Calculated properties

| Compound | Symmetry | System | Functional | Remark | Result |
|---|---|---|---|---|---|
| monoclinic HfO<sub>2</sub> (-111) surface after fluorination (18.3 × 10¹⁴ F atoms/cm²) | - | C atom (bonded to 3 H and C; C-C 1.52 Å) of intact adsorbed AlEt3, θ = 0.76 nm⁻² | HSE06 ΔSCF on r2SCAN+rVV10 geometries | not checked against measurements; the surface is metastable, as it has a lower form; partly dissociated, with a bond stretched by over 18%; a bond of the surface opens | core-level C 1s binding-energy shift (relative to C bonded to 3 H and C in gaseous AlEt3) 0.37 eV |
| partially F-terminated AlN(0001) (three F to every four top Al atoms) | - | C atom (bonded to 2 H, O and C) of intact adsorbed EtOH, θ = 1.00 nm⁻² | HSE06 ΔSCF on r2SCAN+rVV10 geometries | not checked against measurements; the slab has an unscreened polarization field; a bond of the surface opens | core-level C 1s binding-energy shift (relative to C bonded to 2 H, O and C in gaseous EtOH) 0.34 eV |
| hydroxylated α-Al2O3(0001), with 15.3 bridging OH per nm² | - | C atom (in a molecule with no bond to the surface; bonded to 3 H and C; one of 6 alike) of intact adsorbed W(NtBu)2(NMe2)2, coverage 0.73 per nm² | HSE06 ΔSCF on r2SCAN+rVV10 geometries | not checked against measurements | core-level C 1s binding-energy shift (relative to C bonded to 3 H and C in gaseous W(NtBu)2(NMe2)2) -0.76 eV |
| (0001) face of beta-Si<sub>3</sub>N<sub>4</sub> bearing 6.0 NH<sub>2</sub> and 6.0 NH species per square nanometre | - | C atom (in C6H19HfN4; bonded to 3 H and N; one of 2 alike) of the adsorbed product of the step N-Hf(NEtMe)3* + N2H4 → N-Hf(NEtMe)2(NHNH2)* + HNEtMe (earlier: Hf(NEtMe)4 binds at N-H and loses NEtMe as HNEtMe), θ = 0.67 nm⁻² | r2SCAN ΔSCF on r2SCAN+rVV10 geometries | not checked against measurements; the product may have lower forms | core-level C 1s binding-energy shift (relative to C bonded to 3 H and N in gaseous Hf(NEtMe)4, a mean over 4 such atoms) -1.42 eV; initial-state part of the C 1s shift (relative to C bonded to 3 H and N in gaseous Hf(NEtMe)4, a mean over 4 such atoms) -0.77 eV; final-state (screening) part of the C 1s shift (relative to C bonded to 3 H and N in gaseous Hf(NEtMe)4, a mean over 4 such atoms) -0.65 eV |
| bare β-Ga2O3(010) | - | C atom (in C4F5; bonded to F and 2 C, and to O of the surface) of reacted hexafluorobutadiene (split into F (on Ga) and C4F5 (on Ga and O)), coverage 0.73 per nm² | PBEsol ΔSCF on r2SCAN+rVV10 geometries | not checked against measurements; the surface is metastable, as it has a lower form; other products may be lower | core-level C 1s binding-energy shift (relative to C bonded to 2 C and F in gaseous C4F6) 0.13 eV |
| pristine MgO (100) facet | - | C atom (bonded to 3 H and C; one of 3 alike) of intact adsorbed AlEt3, θ = 0.71 nm⁻² | r2SCAN ΔSCF on r2SCAN+rVV10 geometries | not checked against measurements | core-level C 1s binding-energy shift (relative to C bonded to 3 H and C in gaseous AlEt3) -1.41 eV; initial-state part of the C 1s shift (relative to C bonded to 3 H and C in gaseous AlEt3) -0.54 eV; final-state (screening) part of the C 1s shift (relative to C bonded to 3 H and C in gaseous AlEt3) -0.87 eV |
| pristine GaAs (110) facet | - | C atom (in CH3; bonded to 3 H, and to Ga of the surface) of the adsorbed product of the step AlMe3 → AlMe2* + Me*, θ = 0.74 nm⁻² | r2SCAN ΔSCF on r2SCAN+rVV10 geometries | not checked against measurements; the product may have lower forms | core-level C 1s binding-energy shift (relative to C bonded to 3 H and Al in gaseous AlMe3) -1.50 eV; initial-state part of the C 1s shift (relative to C bonded to 3 H and Al in gaseous AlMe3) 0.70 eV; final-state (screening) part of the C 1s shift (relative to C bonded to 3 H and Al in gaseous AlMe3) -2.20 eV |
| unpassivated silicon (100) in the p(2×2) tilted-dimer structure | - | C atom (bonded to 2 C and O) of intact adsorbed phenol, θ = 0.85 nm⁻² | PBEsol ΔSCF on r2SCAN+rVV10 geometries | not checked against measurements; less sure, as electrons probably drifted into a level that the hole pulls down | core-level C 1s binding-energy shift (relative to C bonded to O and 2 C in gaseous phenol) -1.32 eV |
| α-quartz SiO2(0001) with 9.7 F per nm² | - | C atom (bonded to 3 H and O) of intact adsorbed MeOH, θ = 0.70 nm⁻² | PBEsol ΔSCF on r2SCAN+rVV10 geometries | not checked against measurements | core-level C 1s binding-energy shift (relative to C bonded to 3 H and O in gaseous MeOH) 0.53 eV |
| amorphous InGaZnO4 with 6.9 OH per nm² | - | C atom (in C4H13N2OSn; bonded to 3 H and N; C-N 1.48 Å; one of 2 alike) of the adsorbed product of the step O-Sn(NMe2)3* + H2O → O-Sn(NMe2)2(OH)* + HNMe2 (earlier: Sn(NMe2)4 binds at O-H and loses NMe2 as HNMe2), coverage 0.86 per nm² | r2SCAN ΔSCF on r2SCAN+rVV10 geometries | not checked against measurements; one small patch, and a learned potential made the glass; the surface is metastable, as it has a lower form; the product may have lower forms | core-level C 1s binding-energy shift (relative to C bonded to 3 H and N in gaseous Sn(NMe2)4) -0.81 eV; initial-state part of the C 1s shift (relative to C bonded to 3 H and N in gaseous Sn(NMe2)4) 0.05 eV; final-state (screening) part of the C 1s shift (relative to C bonded to 3 H and N in gaseous Sn(NMe2)4) -0.86 eV |
| Si<sub>0.5</sub>Ge<sub>0.5</sub>(100) with every Si–Ge dimer saturated by OH (on Si) and H (on Ge), adjacent dimers in a row oppositely oriented | - | C atom (in C2H5Zn; bonded to 2 H, C and Zn) of reacted ZnEt2 (split into C2H5Zn (on Ge and O) and C2H5 (on Si)), θ = 0.82 nm⁻² | r2SCAN ΔSCF on r2SCAN+rVV10 geometries | not checked against measurements; one random arrangement of the alloy; other products may be lower | core-level C 1s binding-energy shift (relative to C bonded to 2 H, C and Zn in gaseous ZnEt2) -1.17 eV; initial-state part of the C 1s shift (relative to C bonded to 2 H, C and Zn in gaseous ZnEt2) 0.25 eV; final-state (screening) part of the C 1s shift (relative to C bonded to 2 H, C and Zn in gaseous ZnEt2) -1.42 eV |
| pristine Ru(0001) | - | C atom (bonded to N and 3 C; C-N 1.50 Å, C-C 1.52 to 1.53 Å) of intact adsorbed Mo(NtBu)2(NMe2)2, θ = 0.63 nm⁻² | r2SCAN ΔSCF on r2SCAN+rVV10 geometries | not checked against measurements; partly dissociated, with a bond stretched by over 18% | core-level C 1s binding-energy shift (relative to C bonded to N and 3 C in gaseous Mo(NtBu)2(NMe2)2, after adding the adsorbate-free surface's work function) -0.33 eV; initial-state part of the C 1s shift (relative to C bonded to N and 3 C in gaseous Mo(NtBu)2(NMe2)2, after adding the adsorbate-free surface's work function) 1.54 eV; final-state (screening) part of the C 1s shift (relative to C bonded to N and 3 C in gaseous Mo(NtBu)2(NMe2)2, after adding the adsorbate-free surface's work function) -1.87 eV |
| ordered Hf<sub>0.5</sub>Zr<sub>0.5</sub>O<sub>2</sub> | Pc, #7 | Mg-C pair (MgHf–CO), polar orthorhombic phase, Hf and Zr in alternate (001) planes, charge -2, on the O site with 2 Hf at 2.04 to 2.14 Å and 1 Zr at 2.17 Å, atom: C with 1 O at 1.53 Å, 2 Zr at 2.13 to 2.47 Å, 1 Hf at 2.18 Å and 1 Mg at 2.21 Å, part of the defect | r2SCAN ΔSCF | such values missed their lab check | core-level C 1s binding-energy shift (relative to C on O's site at charge -2) 2.17 eV; initial-state part of the C 1s shift (relative to C on O's site at charge -2) 2.01 eV; final-state (screening) part of the C 1s shift (relative to C on O's site at charge -2) 0.16 eV |
| pristine W(110) | - | C atom (bonded to 2 H, C and Al, and to W of the surface; C-C 1.53 Å, C-Al 1.99 Å, C-surface W 2.77 Å; one of 2 alike) of intact adsorbed AlEt3, θ = 0.88 nm⁻² | PBEsol ΔSCF on r2SCAN+rVV10 geometries | not checked against measurements; at best metastable, as a reacted form is lower | core-level C 1s binding-energy shift (relative to C bonded to 2 H, C and Al in gaseous AlEt3, after adding the adsorbate-free surface's work function) -0.89 eV |
| pristine Cu(111) | - | C atom (bonded to 3 H and As; one of 3 alike) of intact adsorbed AsMe3, θ = 1.14 nm⁻² | RPBE ΔSCF on r2SCAN+rVV10 geometries | not checked against measurements; the hole is probably overscreened in this small cell | core-level C 1s binding-energy shift (relative to C bonded to 3 H and As in gaseous AsMe3, after adding the adsorbate-free surface's work function) -0.68 eV |
| SiO2 on the polar faces of 4H-SiC | - | C atom (bonded to 1 C at 1.69 Å and 3 Si at 1.91 to 1.96 Å; bonded to the added C; 6.4 Å into the 4H-SiC from the interface at the Si face (0001) of 4H-SiC) at C on Si's site (charge 0; 5.8 Å into the 4H-SiC from the interface at the Si face (0001) of 4H-SiC) in a stack | r2SCAN ΔSCF on HSE06 geometries | atoms' shifts narrowly missed their lab check; one small model of the interface | core-level C 1s binding-energy shift (relative to the mean line inside the 4H-SiC without the defect) 0.62 eV |
| Ir(111) surface with a 1/4 ML (2×2) oxygen overlayer in fcc hollow sites | - | C atom (bonded to 3 H and Si; one of 3 alike) of intact adsorbed SiMe3F, θ = 0.98 nm⁻² | RPBE ΔSCF on r2SCAN+rVV10 geometries | not checked against measurements; the hole is probably overscreened in this small cell | core-level C 1s binding-energy shift (relative to C bonded to 3 H and Si in gaseous SiMe3F, after adding the adsorbate-free surface's work function) -0.52 eV |
| θ-TaN(0001), with a full layer of NH in the places of the next N | - | C atom (in C3H9Si; bonded to 3 H and Si; one of 3 alike) of the adsorbed product of the step N-H* + SiMe3(NMe2) → N-SiMe3* + HNMe2, θ = 1.12 nm⁻² | r2SCAN ΔSCF on r2SCAN+rVV10 geometries | not checked against measurements; an idealized termination; the program warned about the relaxation's electronic state; the slab is probably too thin, so it may be 0.4 eV off; the product may have lower forms; the hole is probably overscreened in this small cell | core-level C 1s binding-energy shift (relative to C bonded to 3 H and Si in gaseous SiMe3(NMe2), after adding the adsorbate-free surface's work function) -2.23 eV; final-state (screening) part of the C 1s shift (relative to C bonded to 3 H and Si in gaseous SiMe3(NMe2), after adding the adsorbate-free surface's work function) -1.68 eV |
| C-type (bixbyite) In<sub>2</sub>O<sub>3</sub>(111) without adsorbates | - | C atom (bonded to H and 2 C) of intact adsorbed acetylacetone (enol), θ = 0.56 nm⁻² | r2SCAN ΔSCF on r2SCAN+rVV10 geometries | not checked against measurements; at best metastable, as a reacted form is lower | core-level C 1s binding-energy shift (relative to C bonded to H and 2 C in gaseous Hacac) -1.47 eV; initial-state part of the C 1s shift (relative to C bonded to H and 2 C in gaseous Hacac) -0.09 eV; final-state (screening) part of the C 1s shift (relative to C bonded to H and 2 C in gaseous Hacac) -1.38 eV |
| hydroxyl-covered monoclinic ZrO<sub>2</sub>(-111) with a bridging OH density of 4.5 × 10¹⁴ cm⁻² | - | C atom (bonded to H, 2 C and Pt; one of 3 alike) of intact adsorbed Pt(MeCp)Me3, θ = 0.75 nm⁻² | HSE06 ΔSCF on r2SCAN+rVV10 geometries | not checked against measurements | core-level C 1s binding-energy shift (relative to C bonded to H, 2 C and Pt in gaseous Pt(MeCp)Me3, a mean over 3 such atoms) -0.66 eV |
| clean hexagonal 4H-SiC(11-20) | - | C atom (bonded to H, N and C, and to C of the surface; one of 2 alike) of intact adsorbed pyridine, θ = 0.93 nm⁻² | r2SCAN ΔSCF on r2SCAN+rVV10 geometries | not checked against measurements | core-level C 1s binding-energy shift (relative to C bonded to H, N and C in gaseous pyridine) -0.35 eV; initial-state part of the C 1s shift (relative to C bonded to H, N and C in gaseous pyridine) 1.50 eV; final-state (screening) part of the C 1s shift (relative to C bonded to H, N and C in gaseous pyridine) -1.85 eV |
| hydroxylated anatase TiO<sub>2</sub>(001) slab with 4.7 terminally bound OH per nm² of surface | - | C atom (in C11H19O2Ti; bonded to 3 H and C; 2.1 Å above the adsorbate-free surface's top heavy atom; one of 2 alike) of the adsorbed product of the step O-Ti(C5Me5)(OMe)2* + H2O → O-Ti(C5Me5)(OH)(OMe)* + MeOH (earlier: Ti(C5Me5)(OMe)3 binds at O-H and loses OMe as MeOH), θ = 0.78 nm⁻² | r2SCAN ΔSCF on r2SCAN+rVV10 geometries | not checked against measurements; the real surface's full reconstruction is left out; the product may have lower forms | core-level C 1s binding-energy shift (relative to C bonded to 3 H and C in gaseous Ti(C5Me5)(OMe)3) 0.18 eV; initial-state part of the C 1s shift (relative to C bonded to 3 H and C in gaseous Ti(C5Me5)(OMe)3) 1.14 eV; final-state (screening) part of the C 1s shift (relative to C bonded to 3 H and C in gaseous Ti(C5Me5)(OMe)3) -0.96 eV |